Task: estimate the transition-state theory on optB88-vdW//r2SCAN+rVV10 result for the reaction Hf(NMe2)4 → Hf(NMe2)3* + NMe2* (Hf(NMe2)4 = tetrakis(dimethylamido)hafnium) at a full inhibitor layer of ethanol (bound by EtOH + OH* → C2H5O* + H2O; 5.6 per nm²) on native copper oxide modeled as Cu$_{2}$O(100) with 5.6 bridging OH nm⁻² (1.43 nm² surface unit cell, gas-phase pressure of 10 Pa) (remark: not checked against measurements; a surface atom is drawn up, over an unknown barrier; from a constrained structure, not a true saddle; the final products' energy is unknown; with estimated vibrations).
Answer: log10(net TOF / s⁻¹) at 150 °C, without competing reactions -48.8, log10(net TOF / s⁻¹) at 250 °C, without competing reactions -40.5 and log10(net TOF / s⁻¹) at 350 °C, without competing reactions -34.8

Q: What does r²SCAN give for a Zn atom (neighbours O at 1.89, 1.99 and 2.08 Å; H at 1.56 Å; nearest metal Zn at 2.80 Å; 1.56 Å from the defect) at an O vacancy holding one H (charge -1; as H on metal; the missing O was bonded to 4 Zn; nearest metals Zn at 1.7 Å, Zn at 2.1 Å, Zn at 2.2 Å, Zn at 2.7 Å and Ga at 3.1 Å) in amorphous Ga-Zn-O with Ga:Zn = 1:5 (remark: not checked against measurements; a learned potential made the glass; it may ionize in a larger cell; metals trap two of the electrons, and in HSE06 such forms are almost never as stable as charge +1; without the cell's charged background, about 0.2 eV higher per unit of positive charge; with the core hole its sign may differ)?
A: The initial-state Zn 1s core-level shift (CLS) from the mean Zn binding energy in the defect-free film is 0.19 eV and the Zn 1s binding energy shift in the initial-state approximation, relative to the same atom without the defect is 0.32 eV.

Task: estimate the RPBE on r2SCAN geometries result for Mo interstitial in a-Ru$_{70}$Ta$_{30}$ (starting positions at the largest voids, after relaxation, mean over sites) (remark: not checked against measurements; a learned potential made the glass).
Answer: E$_{sol}$ vs. bulk Mo 0.24 eV

Task: estimate the r2SCAN+rVV10 result for the etch step (*Si)2SiBr2 + Br(g) → (*Si)SiBr3 + *Si• (Br• breaking the Si-Si back bond; once the site has reacted with 1 HBr) on Si(111), with one H on each top Si atom (1.15 nm² cell) (remark: not checked against measurements; the path was followed in a higher electronic state; without the halogen atom's spin-orbit coupling).
Answer: reaction energy relative to the separated reactants -1.12 eV

Q: What does CCSD(T)//PBE0-D3(BJ) give for the gas-phase reaction Ca(dmp)2 → Ca(dmp) + dmp (dmp: 3-dimethylaminopropyl) (remark: not checked against measurements)?
A: The bond dissociation enthalpy (BDE) at 298 K is 287.1 kJ mol⁻¹.

Task: estimate the B3LYP-D4/C-PCM with no outer waters result for Cu(SO$_{4}$)$_{2}$³⁻ (aq) (linear, singlet, ligand bound by 2 sulfuryl O; ligand, in any protonation state: sulfate).
Answer: ZPE 87.3 kJ mol⁻¹ and coordination number of Cu 2

Q: What does RPBE//r2SCAN+rVV10 give for the reaction MoO2(acac)2 → MoO(acac)2* + O* (with further changes of bonds; MoO2(acac)2 = bis(acetylacetonato)dioxomolybdenum) on clean C54-TiSi$_{2}$(001) surface (1.57 nm² of surface per supercell) (remark: r2SCAN+rVV10 missed its lab check on barriers; a higher saddle may lie on the way; other bonds change too; the slab has a lower form)?
A: The transition-state energy relative to the separated reactants is -2.54 eV and the max ΔE‡ from a minimum on the path is 0.02 eV.

Task: estimate the r2SCAN+rVV10 result for the reaction Zr-O + H2 → Zr-H + H-O of one molecule with one Zr-O bond in amorphous-phase ZrO$_{2}$ (single 2.01 Å bond picked for low TS energy, attacked Zr 7-fold coordinated by O, leaving O 2-fold coordinated by Zr, bond angle at that O 150°) (remark: a learned potential made the glass; other bonds change too; the attacked bond doesn't fully break).
Answer: zero-point energy correction to the transition-state energy relative to the free gas and the empty glass 0.11 eV and zero-point contribution to the energy of reaction (referenced to the isolated molecule and pristine glass) 0.25 eV

Q: What does HSE06 + transition-state theory with a kT/h prefactor give for a Si dangling bond (backed by two O and one Si) near the interface of SiO2 on Si(110) (1.4 Å into the amorphous SiO2 from interface 1, total charge 0, reaction: Si-H + H′2 → Si-H′ + HH′) (remark: one path at one site in one model; this method missed its lab check)?
A: The decadic logarithm of the forward rate constant in 1/s, corrected for zero-point energy, at 125 °C is -11.7, the decadic logarithm of the forward rate constant in 1/s, corrected for zero-point energy, at 400 °C is -1.4, the log10 of the ZPE-corrected reverse rate constant in s⁻¹ at 125 °C is -17.9 and the log10 of the ZPE-corrected reverse rate constant in s⁻¹ at 400 °C is -5.1.

Task: estimate the r2SCAN+rVV10 result for isolated Ta atom on a suspended pristine 1T-PtS$_{2}$ monolayer (adatom at its binding site) (remark: the spin state depends on the k-mesh).
Answer: Hirshfeld moment on Ta 0.14 μB and net magnetic moment (spin) 1 μB

Task: estimate the HSE06 on r2SCAN geometries result for a Zn atom (bonded to 4 O; to 5 O without the defect; 3.84 Å from the defect) at an O vacancy (charge +2; the missing O was bonded to 2 In and 1 Zn; nearest metals In at 2.0 Å, In at 2.1 Å, Zn at 2.3 Å, Ga at 3.1 Å and Zn at 3.2 Å) in a-InGaZnO$_{4}$ (low density, 5.24 g/cc) (remark: such values missed their lab check; a learned potential made the glass; includes a lasting rearrangement of the glass).
Answer: ⁶⁷Zn quadrupole coupling constant (C_Q) -29.6 MHz

Q: What does a collision-limit estimate on ωB97M(2)//PBE0-D3(BJ) give for the gas-phase reaction Te(OH)2 → Te(OH) + OH (remark: not checked against measurements)?
A: The log10 of an upper bound on the high-pressure rate constant in s⁻¹ at 200 °C is -14.2, the log10 of an upper bound on the high-pressure rate constant in s⁻¹ at 300 °C is -8.7 and the log10 of an upper bound on the high-pressure rate constant in s⁻¹ at 400 °C is -4.8.

Task: estimate the PBEsol ΔSCF on r2SCAN+rVV10 geometries result for a surface Cu atom (bonded to 9 Cu, and to C and Ru of the adsorbate; 0.1 Å above the adsorbate-free surface's top heavy atom; one of 2 alike) beside reacted tricarbonyl(1,3-cyclohexadiene)ruthenium (split into C8H8O2Ru (on Cu) and CO (on Cu)) on adsorbate-free Cu (111) facet (adsorbed at an areal density of 1.14/nm²) (remark: its lab check passed, but had no case like this; other products may be lower).
Answer: Cu 2p3/2 core-level binding energy relative to E$_{F}$ (calibrated against one experimental peak) 932.83 eV and copper 2p3/2 core-electron binding energy shift (ΔCEBE) from the same level in the substrate 0.02 eV

Task: estimate the RPBE result for lithium metatantalate (R3c) (LiNbO$_{3}$ structure, under uniaxial tensile stress along [10-10]) (remark: not checked against measurements).
Answer: engineering tensile strain at peak stress 6.2 %

Q: What does r²SCAN give for hexagonal PtPb (remark: not checked against measurements)?
A: The percentage Pt s character of the projected density of states at the Fermi level is 8 %, the percentage Pt p character of the projected density of states at the Fermi level is 2 %, the Pt-d fraction of the projected DOS at the Fermi energy is 33 %, the percentage Pb s character of the projected density of states at the Fermi level is 13 % and the percentage Pb p character of the projected density of states at the Fermi level is 44 %.

Q: What does r2SCAN+rVV10 give for one H2 molecule in amorphous-phase HfO$_{2}$ (at the transition state in the bottleneck of one simulation cell, within a ring of 4 Hf and 4 O, centered 1.61 Å from the nearest atom of the unperturbed glass, shortest contact H···O 1.82 Å) (remark: a learned potential made the glass; for the intact gas, which may also react with the glass)?
A: The net Bader charge on the molecule is -0.01 e, the intramolecular bond distance is 0.755 Å, the largest shift in position of a host atom is 0.45 Å and the distortion energy of the glass matrix is 0.76 eV.

Task: estimate the HSE06 ΔSCF on r2SCAN+rVV10 geometries result for an N atom (in C6H18N3Sn; bonded to 2 C and Sn; accepting an H bond from O; one of 2 alike) of the adsorbed product of the step O-H* + Sn(NMe2)4 → O-Sn(NMe2)3* + HNMe2 on α-cristobalite SiO2(101) with 4.9 single silanols per nm² (coverage 0.61 per nm²) (remark: not checked against measurements; the product may have lower forms).
Answer: N 1s CLS w.r.t. N coordinated to 2 C and 1 Sn in a free Sn(NMe2)4 molecule 1.34 eV

Task: estimate the a mean-field microkinetic model on optB88-vdW//rev-vdW-DF2 (worse than guessing on published processes) result for the Ru(cymene)(chd)/HCOOH thermal ALD process for Ru on Ru(10-15) (doses: 10 Pa for 2 s then 100 Pa for 10 s, with 5 s purges, chd: 1,3-cyclohexadiene, cymene: p-cymene) (remark: this model missed its lab check; every site acts as a step edge in the model; the precursor already loosens a ligand as it lands; the model has no sink for the precursor's carbon, so any that stays limits growth; unlimited, CVD-like growth from an endless supply of gas).
Answer: net per-cycle Ru growth at 200 °C 53 atoms/nm²

Q: What does r²SCAN give for an O atom (bonded to 3 In; to 4 In without the defect; 3.02 Å from the defect) at an O vacancy (charge +2; the missing O was bonded to 4 In; nearest metals In at 2.3 Å, In at 2.3 Å, In at 2.5 Å, In at 3.0 Å and In at 3.2 Å) in amorphous In-Ga-O with In:Ga = 3:1 (remark: such values missed their lab check; a learned potential made the glass; includes a lasting rearrangement of the glass)?
A: The NQCC C_Q for ¹⁷O is 5.46 MHz and the EFG asymmetry parameter η is 0.22.

Q: What does r2SCAN+rVV10 give for lanthanum-doped wurtzite Al$_{0.67}$Sc$_{0.33}$N (16.7% of cation sites) ((0001) film, biaxial strain ε = -1%, one quasi-random cation arrangement in an Al$_{24}$Sc$_{16}$La$_{8}$N$_{48}$ cell)?
A: The mean BEC of Al perpendicular to c is 2.68 e, the mean Z*$_{∥}$(Al), parallel to c is 2.70 e, the mean BEC of Sc perpendicular to c is 3.10 e, the mean Z*$_{∥}$(Sc), parallel to c is 3.37 e, the mean BEC of La perpendicular to c is 3.92 e and the mean Z*$_{∥}$(La), parallel to c is 3.93 e.

Q: What does HSE06-D3(BJ)//r2SCAN+rVV10 give for the reaction O-[C3H9Si]* + Ru(EtCp)2 → O-Ru(EtCp)* + [C3H9Si]EtCp (Ru(EtCp)2 = bis(ethylcyclopentadienyl)ruthenium) at a full inhibitor layer of (dimethylamino)trimethylsilane (bound by SiMe3(NMe2) + H* → SiC3H9* + C2H7N; 3.9 per nm²) on amorphous Ta2O5 with 4.7 OH per nm² (1.27 nm² cell) (remark: not checked against measurements; crowded by its periodic images; from a constrained structure, not a true saddle; one patch of a glass that a learned potential made; the slab has a lower form)?
A: The activation barrier from the adsorbed state is 6.71 eV.

Task: estimate the GGA-PBEsol result for polar orthorhombic Hf$_{0.5}$Zr$_{0.5}$O$_{2}$ (space group Pca2_1) with 9.38% of the cations replaced by Ga and 9.38% by V (fully relaxed Hf$_{13}$Zr$_{13}$Ga$_{3}$V$_{3}$O$_{64}$ supercell, one special quasi-random structure).
Answer: mean static dielectric constant at fixed strain 32.6, static relative permittivity ε$_{r}$ along the long axis a at constant strain 30.0, clamped static relative permittivity along b 33.2 and static relative permittivity ε$_{r}$ along the polar c-axis at constant strain 34.7

Task: estimate the RPBE + transition-state theory with a kT/h prefactor result for a regular Al-O bond near the interface of orthorhombic Hf0.5Zr0.5O2(100) on amorphous Al2O3 (1.1 Å into the amorphous Al2O3 from interface 1, total charge 0, reaction: Al-O + H2 → Al-H + H-O) (remark: one path at one site in one model; an end point may not be fully relaxed; not checked against measurements).
Answer: decadic logarithm of the forward rate constant in 1/s, corrected for zero-point energy, at 125 °C 5.4, decadic logarithm of the forward rate constant in 1/s, corrected for zero-point energy, at 400 °C 8.7, log10 of the ZPE-corrected reverse rate constant in s⁻¹ at 125 °C 10.8 and log10 of the ZPE-corrected reverse rate constant in s⁻¹ at 400 °C 11.9

Q: What does transition-state theory on HSE06-D3(BJ)//r2SCAN+rVV10 give for the reaction AlMe3 → AlMe2* + Me* (AlMe3 = trimethylaluminium) on amorphous Al$_{2}$O$_{3}$ with 7.2×10¹⁴ OH/cm² (1.11 nm² surface unit cell, gas-phase pressure of 10 Pa) (remark: r2SCAN+rVV10 missed its lab check on sticking probabilities; includes a surface proton's move; one patch of a glass that a learned potential made; other bonds change too; the slab has a lower form; with estimated vibrations)?
A: The log10 of the forward rate constant from the adsorbed state (s⁻¹) at 250 °C is 6.2.

Task: estimate the ωB97X-D3(BJ) result for the gas-phase reaction HfCpCl3 + SiH(NH2)3 → HfHCpCl2 + SiCl(NH2)3 (second reactant: a molecular model of a hydride on nitride; surface modeled: silicon nitride).
Answer: ΔS$_{rxn}$ at 298 K and 1 bar -4.0 J/(mol K) and ΔZPE of reaction -3.5 kJ mol⁻¹

Q: What does optB88-vdW//rev-vdW-DF2 give for the dissociation step *SiCl$_{2}$CH$_{3}$ → *CH$_{3}$ + *SiCl$_{2}$ on the (0001) facet of Co (remark: the same calculation in rev-vdW-DF2 missed its lab check)?
A: The activation energy from the adsorbed reactant is 0.87 eV.

Task: estimate the r2SCAN+rVV10 result for the C monomer on monolayer MoS$_{2}$.
Answer: nearest-neighbour distance to S at the saddle point for the most facile hop 1.63 Å, Δz from the clean surface's topmost atom, at the saddle point of the hop with the lowest activation energy 1.23 Å, net Bader charge at the saddle point of the lowest-energy hopping path -0.27 e and adatom local spin magnetic moment, magnitude, by Hirshfeld analysis at the saddle of the minimum-barrier hop 0.00 μB

Q: What does r²SCAN give for the hcp Ru(0001) / B20 PtAl(001) junction (written bottom/top, 15:4 surface unit cells matched, mismatch strain up to 1%, each crystal twisted by 7° from the previous one (close-packed rows)) (remark: an idealized interface)?
A: The lower ruthenium net Bader charge per unit area is -1.9 e/nm² and the areal net Bader charge of the upper PtAl is 1.9 e/nm².

Q: What does r2SCAN+rVV10 with HSE06 band edges give for Zr on Mo's site in 2H-MoTe2 (P63/mmc) (remark: less sure for a partly filled d or f shell)?
A: The trap level E$_{t}$ − E$_{v}$ (−/0) is 0.39 eV, the trap depth E$_{c}$ − E$_{t}$ (−/0) is 0.80 eV, the trap level E$_{t}$ − E$_{v}$ (2−/−) is 0.68 eV and the trap depth E$_{c}$ − E$_{t}$ (2−/−) is 0.51 eV.

Task: estimate the r2SCAN+rVV10//rev-vdW-DF2 result for the reaction CHCHCCH* → CHCHCC* + H* on Co/Si-terminated CoSi2(110) (remark: not checked against measurements).
Answer: ΔE$_{rxn}$ (species adsorbed separately) 0.87 eV

Q: What does r2SCAN+rVV10 give for polar orthorhombic Hf$_{0.5}$Zr$_{0.5}$O$_{2}$ (space group 29) with cation-site Cr at 18.8% and compensating O vacancies on 4.69% of the O sublattice (fully relaxed Hf$_{13}$Zr$_{13}$Cr$_{6}$O$_{61}$ supercell, one special quasi-random structure) (remark: the cell is held, and may deform if free)?
A: The mean Z* of Cr is 3.35 e, the mean Z* of Hf is 5.16 e, the mean Z* of Zr is 5.31 e and the mean Z* of O is -2.56 e.

Q: What does r2SCAN+rVV10 give for Hf(OMe)4 adsorbed on TiN(111), with a full layer of O in the places of the next N (coverage 1.08 per nm², reacted: split into HfC3H9O3 (on O) and CH3O (on Ti), 1 Hf-O bond opened) (remark: not checked against measurements; an idealized termination; counts from the monomer, though the vapour can be largely dimers; other products may be lower)?
A: The ΔE$_{ads}$, reactive, from the gas phase (exothermic < 0) is -2.52 eV.